Computed values

crystal  system  theory  remark  result
amorphous InGaZnO4  O atom (bonded to 1 In, 2 Ga and 1 Zn; 3.45 Å from the defect) at interstitial H (charge +1; as a hydroxyl; nearest metals Zn at 2.2 Å, Zn at 2.4 Å, Zn at 2.7 Å, In at 2.7 Å and In at 2.9 Å)  LAK on r2SCAN geometries  such values missed their lab check; a learned potential made the glass  nuclear quadrupole coupling constant C_Q of ¹⁷O -2.67 MHz
(0001) surface of β-Si3N4 with NH2 and NH coverages of 6.0 and 6.0 nm⁻²  C atom (in C12H27HfO3; bonded to 3 H and C; one of 9 alike) of the adsorbed product of the step N-H* + Hf(OtBu)4 → N-Hf(OtBu)3* + tBuOH, coverage 0.67 × 10¹⁴ cm⁻²  r2SCAN ΔSCF on r2SCAN+rVV10 geometries  not checked against measurements; the product may have lower forms  core-level C 1s binding-energy shift (relative to C bonded to 3 H and C in gaseous Hf(OtBu)4) -1.09 eV; initial-state part of the C 1s shift (relative to C bonded to 3 H and C in gaseous Hf(OtBu)4) -0.30 eV; final-state (screening) part of the C 1s shift (relative to C bonded to 3 H and C in gaseous Hf(OtBu)4) -0.79 eV
reactant complex of the gas-phase oxidative addition Ir(acac)(CO) + SiH2Cl2 → IrH(SiHCl2)(acac)(CO)  singlet; acac: acetylacetonate  PBE0-D3(BJ)//ωB97X-D3(BJ)  not checked against measurements  enthalpy at 298 K with respect to the infinitely separated reactants -100.9 kJ mol⁻¹
a-Co65Al35  melt-quenched, begun with parallel moments  DFT-PBEsol  one sample is partly crystalline; a learned potential made the glass  closest Al···Al contact 2.48 Å; shortest Al–Co distance 2.26 Å; closest Co···Co contact 2.16 Å
layered hexagonal (held flat) Al0.75Sc0.25N with La on 8.33% of the cation sites  clamped to the wurtzite phase's (0001) plane at +1% biaxial strain, one quasi-random Al32Sc12La4N48 cell  DFT (LDA)  not checked against measurements  a-axis length 3.304 Å; unit-cell parameter c 4.542 Å
HF on clean Nb(110)  non-dissociative adsorption, θ = 0.81 nm⁻²  r2SCAN+rVV10  at best metastable, as a reacted form is lower in r2SCAN+rVV10  Q_Bader(adsorbate), net -0.18 e; change in surface work function due to the adsorbate 0.00 eV
the gas-phase reaction SiH3Et → SiH4 + C2H4  -  transition-state theory on PBE0-D3(BJ)  not checked against measurements  log10 k∞ (s⁻¹) at 200 °C -23.1; log10 k∞ (s⁻¹) at 300 °C -16.8; log10 k∞ (s⁻¹) at 400 °C -12.4
dissociative electron capture by gaseous GaHI2 to give GaHI + I⁻  -  ωB97M-V//ωB97X-D3(BJ)  not checked against measurements  thermodynamic energy threshold E_thr at 0 K 0.01 eV
aqueous hydrolysis of the silicon–nitrogen bond by H2O in silicon nitride modeled as the Si(NH2)3-NHSiF3 cluster  model with 3 extra explicit waters, reacting associatively in pure water  LC-ωPBE-D3(BJ)/SMD//B3LYP-D4  this method missed its lab check  ΔG of the reactant complex vs. separated reactants (25 °C) 14.7 kJ mol⁻¹; G(TS1) − G(separated reactants) for Si–O formation at 25 °C 79.9 kJ mol⁻¹; ΔG for forming the first intermediate, an adduct, from the separate reactants at 25 °C 71.9 kJ mol⁻¹; Gibbs energy ΔG of the 2nd intermediate (addition complex) relative to the infinitely separated reactants at 25 °C 3.1 kJ mol⁻¹; G_rel of the 3rd TS (Si-N bond-breaking step, T = 25 °C, zero at isolated reactants) 76.4 kJ mol⁻¹; ΔG_PC relative to isolated reactants (T = 25 °C) -48.0 kJ mol⁻¹
Si site occupied by Y in a stack of amorphous SiO2 between two Ru(0001) contacts with an extra 1.1 O per nm²  distance 2.6 Å to the electrode's outermost atomic plane, interface 1, bonds to 4 O, 10.5×10¹³ cm⁻²  DFT (r2SCAN)  one site in one model; another form of the defect shifts it differently; only its sign was checked against measurements  change in electron barrier height, ΔΦ_B,n (positive = higher EWF) 0.61 eV
ZrO2 in the polar orthorhombic Pca2_1 structure with Y replacing 6.25% and Ce replacing 3.12% of the cations, charge-balanced by vacancies on 1.56% of the O sites  stress-free, single Zr29Y2CeO63 special quasirandom structure, collective polarization reversal through the Pbcm intermediate with oxygen crossing the cation planes  HSE06 on r2SCAN+rVV10 geometries  -  computed VBM–CBM gap (at the transition state) 3.46 eV
aqueous Ti(OH)3-OTi(OH)3 + HF reaction (Ti–O cleavage, TiO2 cluster model)  extra explicit waters: 3, etchant: 1 M, path: new group binds to the metal first  ωB97M-V/SMD//B3LYP-D4  this method missed its lab check; includes the metal's uptake of water; the metal may hold too few waters; forms with a further bridge, which can be much lower, were left out  ΔE_elec of the reactant complex vs. separated reactants -54.6 kJ mol⁻¹; ΔE_elec of TS1 (Ti–F formation, H transfer) vs. separated reactants -48.9 kJ mol⁻¹; electronic energy of the first intermediate (bond intact, new non-water ligand on the metal) relative to the separated reactants -105.3 kJ mol⁻¹; electronic energy of TS2 (3 H transfers) relative to the separated reactants -56.6 kJ mol⁻¹; electronic energy of the second intermediate (bond intact, new non-water ligand on the metal) relative to separated reactants -83.4 kJ mol⁻¹; electronic energy of TS3 (Ti-O bond cleavage) relative to the separated reactants -62.5 kJ mol⁻¹
elementary step CHCHCHCHCHCO* + * → CCHCHCHCHCO* + H* on Rh(111)  -  RPBE//rev-vdW-DF2  not checked against measurements  reaction energy for separately adsorbed reactants and products -0.21 eV
α-PbO2-like TiO2 with S occupying 1 of the O sites in 8 formula units  P1 symmetry, relaxed to zero stress  r2SCAN+rVV10  not checked against measurements; functionals give different forms of the α-PbO2-type cell; the α-PbO2-type cell's phonons weren't tested  average Ti bond length 1.929 Å; CN_eff(Ti) 4.9
(101)-oriented alpha-cristobalite SiO2 with 4.9 Q3 Si-OH surface sites per nm²  band of the symmetric C-H stretch of CH3 bonded to O (2 modes per cell) at the reacting site after the step O-H* + Si(nPr)(OMe)3 → O-Si(nPr)(OMe)2* + MeOH, 1.6 nm² supercell  rev-vdW-DF2  such values missed their lab check in r2SCAN+rVV10; the product may have lower forms  intensity-weighted average harmonic wavenumber 2932 cm-1
isolated Cd⁰–Os⁰ atom pair  lowest potential curve found, separated-atom asymptote set to zero  scalar-relativistic MP2  not checked against measurements  interaction potential at an internuclear distance of 0.9 Å 442.5 eV; interaction potential at an internuclear distance of 1 Å 275.7 eV